{"formula": "amorphous indium-gallium oxide (1:1 In:Ga)", "case": "O atom (neighbours Ga at 1.87 Å (which has 4 O), Ga at 1.94 Å (5 O), In at 2.23 Å (7 O), In at 2.29 Å (6 O)), quenched sample no. 4, free of defects", "xc": "r²SCAN ΔSCF", "remark": "not checked against measurements; a learned potential made the glass", "O 1s BE shift vs. mean O BE of the defect-free film [eV]": 1.01}
{"formula": "amorphous indium-zinc oxide (1:5 In:Zn)", "case": "O atom (neighbours Zn at 1.92 Å (which has 4 O), Zn at 1.94 Å (4 O), Zn at 1.96 Å (4 O), Zn at 2.02 Å (4 O)), quenched sample no. 2, free of defects", "xc": "r²SCAN ΔSCF", "remark": "not checked against measurements; a learned potential made the glass", "O 1s BE shift vs. mean O BE of the defect-free film [eV]": 0.22}
{"formula": "surface of dried amorphous SiO2, with exposed Si atoms under strain and 1.4 free OH per square nanometre", "case": "O atom (in C5HF6O2; bonded to C) of reacted hexafluoroacetylacetone (enol) (split into C5HF6O2 (on Si) and H (on O)), at a coverage of 0.69/nm²", "xc": "r²SCAN ΔSCF on r²SCAN+rVV10 geometries", "remark": "not checked against measurements; one small patch, and a learned potential made the glass; the surface is metastable, as it has a lower form; other products may be lower", "core-level O 1s binding-energy shift (relative to O bonded to C in gaseous Hhfac) [eV]": -1.05, "initial-state part of the O 1s shift (relative to O bonded to C in gaseous Hhfac) [eV]": -0.33, "final-state (screening) part of the O 1s shift (relative to O bonded to C in gaseous Hhfac) [eV]": -0.72}
{"formula": "amorphous In-Ga-Zn oxide (In:Ga:Zn = 2:1:1)", "case": "O atom (neighbours Ga at 1.91 Å (which has 5 O), In at 2.06 Å (5 O), In at 2.09 Å (5 O)), defect-free, quenched sample 1", "xc": "LAK ΔSCF on r²SCAN geometries", "remark": "not checked against measurements; a learned potential made the glass", "O 1s BE shift vs. mean O BE of the defect-free film [eV]": 0.06}
{"formula": "ordered Hf0.5Zr0.5O2", "sg": "Pc", "case": "O–Si defect pair (O_i–Si_Hf), polar orthorhombic phase, Hf and Zr in alternate (001) planes, charge +2, on the O site with 2 Hf at 2.13 to 2.25 Å and 2 Zr at 2.13 to 2.26 Å, atom: O with 1 O at 1.47 Å, 1 Si at 1.74 Å, 1 Zr at 2.44 Å and 1 Hf at 2.89 Å, part of the defect", "xc": "HSE06 ΔSCF on r²SCAN geometries", "remark": "such values missed their lab check", "O 1s XPS chemical shift vs. the mean of all oxygen sites in the defect-free crystal [eV]": 3.68}
{"formula": "amorphous gallium-zinc oxide (2:1 Ga:Zn)", "case": "O atom (of a hydroxyl; neighbours Ga at 1.90 Å (which has 4 O), Zn at 1.99 Å (4 O), Zn at 2.19 Å (4 O); H at 1.005 Å; 1.01 Å from the defect) at interstitial H (charge -1; as a hydroxyl; nearest metals Ga at 2.4 Å, Zn at 2.4 Å, Ga at 2.7 Å, Ga at 2.9 Å and Ga at 2.9 Å)", "xc": "HSE06 ΔSCF on r²SCAN geometries", "remark": "a learned potential made the glass; metals trap two of the electrons, and in HSE06 such forms are almost never as stable as charge +1; includes a lasting rearrangement of the glass; without the cell's charged background, about 0.2 eV higher per unit of positive charge", "O 1s BE shift vs. mean O BE of the defect-free film [eV]": 1.56}
{"formula": "InGaZnO4 (amorphous, quench rate = 3 K/ps)", "case": "O atom (neighbours Ga at 1.88 Å (which has 4 O), Ga at 2.00 Å (3 O), Zn at 2.08 Å (4 O), Zn at 2.30 Å (4 O); 2.47 Å from the defect) at an O vacancy (charge 0; the missing O was bonded to 2 Ga and 2 Zn; nearest metals Ga at 1.5 Å, Zn at 1.8 Å, Zn at 1.9 Å, Ga at 2.4 Å and Zn at 3.5 Å)", "xc": "LAK ΔSCF on r²SCAN geometries", "remark": "not checked against measurements; a learned potential made the glass", "O 1s BE shift vs. mean O BE of the defect-free film [eV]": 0.27}
{"formula": "alpha-alumina", "case": "vacancy–F defect pair (v_O–F_O), charge -1, atom: O with 3 Al at 1.79 to 1.85 Å, 2.6 Å from the defect", "xc": "HSE06 ΔSCF on r²SCAN geometries", "remark": "such values missed their lab check", "O 1s XPS chemical shift relative to the defect-free host [eV]": -1.13}
{"formula": "amorphous indium-gallium oxide (1:5 In:Ga)", "case": "O atom (neighbours Ga at 1.84 Å (which has 4 O), Ga at 1.88 Å (5 O), Ga at 2.07 Å (5 O)), quenched sample no. 1, free of defects", "xc": "r²SCAN ΔSCF", "remark": "not checked against measurements; a learned potential made the glass", "O 1s BE shift vs. mean O BE of the defect-free film [eV]": -0.58}
{"formula": "4H-SiC", "sg": "P63mc", "case": "O on C's site, 4H polytype, charge 0, on the C site with 4 Si at 1.89 Å, atom: O with 2 Si at 1.68 Å, part of the defect", "xc": "PBEsol ΔSCF on r²SCAN geometries", "remark": "such values missed their lab check", "O 1s core-level binding energy shift relative to substitutional O on the C site in charge state +2 [eV]": -2.53}
{"formula": "hydroxyl-covered monoclinic HfO2(-111) with OH densities of 2.3 nm⁻² (terminal) and 2.3 nm⁻² (bridging)", "case": "O atom (bonded to C, and to Hf of the surface) of intact adsorbed benzaldehyde, at a coverage of 0.76/nm²", "xc": "PBEsol ΔSCF on r²SCAN+rVV10 geometries", "remark": "not checked against measurements", "core-level O 1s binding-energy shift (relative to O bonded to C in gaseous benzaldehyde) [eV]": 0.48}
{"formula": "SiO2 on relaxed Si0.5Ge0.5(001)", "case": "O atom (bonded to 2 Si at 1.61 to 1.69 Å with an angle of 117°; 3.0 Å from the defect's centre; 0.4 Å into the amorphous SiO2 from the interface) at a Ge dangling bond (backed by two Si and one Ge) (charge -1; 1.0 Å into the Si0.5Ge0.5 from the interface) in a stack", "xc": "r²SCAN ΔSCF on HSE06 geometries", "remark": "atoms' shifts narrowly missed their lab check; one small model of the interface; the alloy is an ordered stand-in", "O 1s binding energy shift with respect to the same atom without the defect [eV]": -0.56}
{"formula": "amorphous indium-gallium oxide (3:1 In:Ga)", "case": "O atom (neighbours Ga at 1.86 Å (which has 3 O), In at 2.13 Å (5 O), In at 2.21 Å (5 O); 1.88 Å from the defect) at an O vacancy holding one H (charge -1; as H on metal; the missing O was bonded to 3 In and 1 Ga; nearest metals Ga at 1.3 Å, In at 1.7 Å, In at 2.6 Å, In at 2.6 Å and In at 3.7 Å)", "xc": "r²SCAN ΔSCF", "remark": "not checked against measurements; a learned potential made the glass; metals trap two of the electrons, and in HSE06 such forms are almost never as stable as charge +1; without the cell's charged background, about 0.2 eV higher per unit of positive charge", "O 1s BE shift vs. mean O BE of the defect-free film [eV]": -0.59}
{"formula": "HfO2/SiO2 on Si(001) (model 2)", "case": "O atom (bonded to 3 Hf at 2.07 to 2.09 Å; 4.5 Å into the amorphous HfO2 from the SiO2/HfO2 interface nearest the channel's lower face) in a stack", "xc": "r²SCAN ΔSCF on HSE06 geometries", "remark": "atoms' shifts narrowly missed their lab check; one small model of the interface; includes this model's interface dipole", "O 1s CLS (ref. mean BE inside a-SiO2 on the upper channel surface) [eV]": -1.83}
{"formula": "amorphous In2O3", "case": "O atom (neighbours In at 2.07 Å (which has 4 O), In at 2.13 Å (5 O), In at 2.16 Å (5 O); 2.73 Å from the defect) at an O vacancy holding two H (charge 0; as two H on metals; the missing O was bonded to 4 In; nearest metals In at 2.0 Å, In at 2.1 Å, In at 2.9 Å, In at 3.2 Å and In at 3.6 Å)", "xc": "HSE06 ΔSCF on r²SCAN geometries", "remark": "not checked against measurements; a learned potential made the glass; the structure isn't a minimum in HSE06", "O 1s BE shift vs. mean O BE of the defect-free film [eV]": -0.35}
{"formula": "HfO2-covered, indium-terminated InP(001)", "case": "O atom (bonded to 2 Hf at 2.02 to 2.27 Å and 1 In at 2.17 Å; 1.6 Å into the amorphous HfO2 from the interface) in a stack", "xc": "r²SCAN ΔSCF on HSE06 geometries", "remark": "atoms' shifts narrowly missed their lab check; one small model of the interface", "core-level shift (CLS) of O 1s from its mean binding energy at interior sites of the amorphous HfO2 [eV]": -0.17}
{"formula": "m-HfO2(010) between two Mo(110) contacts (5.6 extra O/nm²)", "case": "O atom (bonded to 3 Hf at 2.03 to 2.15 Å; 3.9 Å into the monoclinic HfO2(010) from the electrode's outer plane) in a stack", "xc": "PBEsol ΔSCF on r²SCAN geometries", "remark": "atoms' shifts narrowly missed their lab check; one small model of the interface; the shift's zero is unsure by a few tenths of an eV", "O 1s binding energy shift relative to the average in monoclinic HfO2(010) at 3 to 5.5 Å from the metal [eV]": -0.37, "initial-state part of ΔEB(O 1s) w.r.t. the mean EB of sites 3–5.5 Å from the metal in monoclinic HfO2(010) [eV]": -0.37, "final-state relaxation contribution to the O 1s XPS chemical shift from the average peak position 3 to 5.5 Å away from the metal in monoclinic HfO2(010) [eV]": 0.00}
{"formula": "amorphous Al2O3 capped with amorphous HfO2", "case": "O atom (bonded to 4 Hf at 2.06 to 2.37 Å; 4.2 Å into the amorphous HfO2 from the interface) in a stack", "xc": "r²SCAN ΔSCF on HSE06 geometries", "remark": "atoms' shifts narrowly missed their lab check; one small model of the interface", "core-level shift (CLS) of O 1s from its mean binding energy at interior sites of the amorphous HfO2 [eV]": 0.44}
{"formula": "amorphous indium-zinc oxide (1:2 In:Zn)", "case": "O atom (of those within 4 Å) whose 1s level changes most at an O vacancy (charge 0)", "xc": "r²SCAN ΔSCF", "remark": "not checked against measurements; a learned potential made the glass; some sites may ionize in a larger cell; some sites aren't minima in HSE06; some sites include a lasting rearrangement of the glass", "mean O 1s core-level binding-energy shift over 8 sites (relative to the O mean in the defect-free film) [eV]": -0.11, "O 1s BE shift vs. the defect-free film's O mean (lowest of 8 sites) [eV]": -0.67, "XPS binding-energy shift of O 1s from the oxygen average in the defect-free film (highest value among 8 sites) [eV]": 0.61, "O 1s ΔBE spread (1σ over 8 sites) [eV]": 0.39}
{"formula": "In-Ga-Zn oxide (amorphous, 2:3:1 metal atomic ratio)", "case": "O atom (neighbours Ga at 1.90 Å (which has 3 O), Zn at 1.94 Å (4 O), In at 2.13 Å (5 O); 1.94 Å from the defect) at an O vacancy (charge 0; the missing O was bonded to 2 In, 1 Ga and 1 Zn; nearest metals Ga at 1.6 Å, In at 1.7 Å, Zn at 2.1 Å, In at 2.5 Å and In at 3.5 Å)", "xc": "r²SCAN ΔSCF", "remark": "not checked against measurements; a learned potential made the glass", "O 1s BE shift vs. mean O BE of the defect-free film [eV]": -0.36}
{"formula": "In-Ga-Zn oxide (amorphous, 10:1:1 metal atomic ratio)", "case": "O atom (neighbours Ga at 1.87 Å (which has 5 O), In at 2.09 Å (6 O), In at 2.19 Å (5 O)), quenched sample no. 3, free of defects", "xc": "r²SCAN ΔSCF", "remark": "not checked against measurements; a learned potential made the glass", "O 1s BE shift vs. mean O BE of the defect-free film [eV]": 0.03}
{"formula": "Ir(111) with one fcc-bound O atom per four top-layer Ir atoms (2×2 periodicity)", "case": "O atom (bonded to C and Si, and to Ir of the surface) of intact adsorbed SiMe3(OMe), at a coverage of 0.98/nm²", "xc": "PBEsol ΔSCF on r²SCAN+rVV10 geometries", "remark": "not checked against measurements; a bond of the surface opens", "core-level O 1s binding-energy shift (relative to O bonded to C and Si in gaseous SiMe3(OMe), after adding the adsorbate-free surface's work function) [eV]": -0.16}
{"formula": "amorphous InGaZn4O7 capped with amorphous HfO2", "case": "O atom (bonded to 3 Hf at 1.94 to 2.21 Å; 3.2 Å from the defect's centre; 1.9 Å into the amorphous HfO2 from the interface) at an O vacancy with 2 N in place of 2 O beside it (charge +2; 0.8 Å into the amorphous InGaZn4O7 from the interface) in a stack", "xc": "PBEsol ΔSCF on HSE06 geometries", "remark": "atoms' shifts narrowly missed their lab check; one small model of the interface; includes a wider rearrangement of the stack; atoms move off their sites", "O 1s binding energy shift with respect to the same atom without the defect [eV]": 0.80, "O 1s binding-energy shift excluding final-state screening, vs. the same atom with no defect [eV]": 0.71, "final-state term of ΔEB(O 1s) relative to the same atom in the defect-free model [eV]": 0.09}
{"formula": "amorphous InGaZn4O7 capped with amorphous Al2O3", "case": "O atom (bonded to 2 Al at 1.84 to 1.89 Å and 1 Zn at 1.87 Å; 3.2 Å from the defect's centre; 0.3 Å into the amorphous Al2O3 from the interface) at C on O's site with added H (charge +3; 1.8 Å into the amorphous InGaZn4O7 from the interface) in a stack", "xc": "HSE06 ΔSCF", "remark": "atoms' shifts narrowly missed their lab check; one small model of the interface; includes a wider rearrangement of the stack; a lower structure may be missing; includes this model's interface dipole", "O 1s binding energy shift relative to the average inside the defect-free amorphous InGaZn4O7 [eV]": 0.55}